Calculated properties

InPdSc₂ [P4/mmm, No. 123] by r²SCAN → Im ε_inter at ħω = 3 eV 9.0, Im ε_inter at ħω = 5 eV 12
Al₂AgMg₆ [P6̄2m, No. 189] by r²SCAN → Im ε_inter at ħω = 0.5 eV 139, Im ε_inter at ħω = 0.75 eV 80, Im ε_inter at ħω = 1 eV 43, Im ε_inter at ħω = 1.25 eV 63, Im ε_inter at ħω = 1.5 eV 49, Im ε_inter at ħω = 2 eV 22
PtFeW₂ [I4/mmm, No. 139] by r²SCAN → Im ε_inter at ħω = 3 eV 21, Im ε_inter at ħω = 5 eV 12
Al₇Zn₂Y₃ [R3̄m, No. 166] by r²SCAN → Im ε_inter at ħω = 3 eV 18, Im ε_inter at ħω = 5 eV 6.7
Ga₅Ni₂Y [Immm, No. 71] by r²SCAN → Im ε_inter at ħω = 3 eV 17, Im ε_inter at ħω = 5 eV 10
GaNi₃Sc₃ [Cmcm, No. 63] by r²SCAN → Im ε_inter at ħω = 0.5 eV 85, Im ε_inter at ħω = 0.75 eV 53, Im ε_inter at ħω = 1 eV 38, Im ε_inter at ħω = 1.25 eV 30, Im ε_inter at ħω = 1.5 eV 22, Im ε_inter at ħω = 2 eV 17
GaPt₉Sc₂ [P4/mmm, No. 123] by r²SCAN → Im ε_inter at ħω = 3 eV 21, Im ε_inter at ħω = 5 eV 8.7
PtIrCa₄ [C2/c, No. 15] by r²SCAN → Im ε_inter at ħω = 3 eV 7.5, Im ε_inter at ħω = 5 eV 5.4
GaMnV₄ [P4/mmm, No. 123] by r²SCAN → Im ε_inter at ħω = 3 eV 24, Im ε_inter at ħω = 5 eV 9.1
Bi₄PdRh₃Ba₂ [P4̄m2, No. 115] by r2SCAN+rVV10 → Im ε_inter at ħω = 0.5 eV 56, Im ε_inter at ħω = 0.75 eV 46, Im ε_inter at ħω = 1 eV 30, Im ε_inter at ħω = 1.25 eV 22, Im ε_inter at ħω = 1.5 eV 14, Im ε_inter at ħω = 2 eV 9.1
In₄Pd₂Rh [I4/mmm, No. 139] by r²SCAN → Im ε_inter at ħω = 0.5 eV 47, Im ε_inter at ħω = 0.75 eV 21, Im ε_inter at ħω = 1 eV 11, Im ε_inter at ħω = 1.25 eV 9.3, Im ε_inter at ħω = 1.5 eV 8.9, Im ε_inter at ħω = 2 eV 8.9
GaCoEr [Pnma, No. 62] by r²SCAN → Im ε_inter at ħω = 0.5 eV 55, Im ε_inter at ħω = 0.75 eV 47, Im ε_inter at ħω = 1 eV 32, Im ε_inter at ħω = 1.25 eV 27, Im ε_inter at ħω = 1.5 eV 22, Im ε_inter at ħω = 2 eV 18